Calculated properties

Crystal & Symmetry & System & Method & Remark & Isotropic hyperfine coupling constant of ¹⁷⁷Hf [MHz] & ¹⁷⁷Hf anisotropic hyperfine parameter b (A∥ = a + 2b) [MHz] \\
\hline
monoclinic HfO2 & P21/c & Nb on Hf's site, charge 0, spin 1/2, about C1 symmetry, nucleus: Hf with 7 O at 2.05 to 2.24 Å, 3.4 Å from the atom with the most spin & DD-PBE0 on HSE06 geometries & hardly checked against measurements for such a metal; the isotropic part lacks core polarization & 6.29 & 0.52 \\